Calculated properties

When bond scission in cyclo[C(C(C)(CH<sub>3</sub>))CCC(CH)CHCH]* that forms cyclo[C(C(C)(CH<sub>3</sub>))CCC(C)CHCH]* and an adatom of H on Ru(0001) is calculated with rev-vdW-DF2, the C-H distance in the transition state (breaking bond) is 1.57 Å, the magnitude of the transition state's imaginary frequency (rigid slab) is 797 cm-1, the net Bader charge on the adsorbate in the transition state is -1.28 e and the zero-point correction to the forward barrier is -0.13 eV.
We ran rev-vdW-DF2 on the reaction C6H6* + O* → cyclo[CCHCHCHCHCH]* + OH* on Mo(110) and found that its C-H distance in the transition state (breaking bond) is 1.57 Å, its H-O distance in the transition state (forming bond) is 1.17 Å, its magnitude of the transition state's imaginary frequency (rigid slab) is 1140 cm-1, its net Bader charge on the adsorbate in the transition state is -1.84 e and its zero-point correction to the forward barrier is -0.12 eV.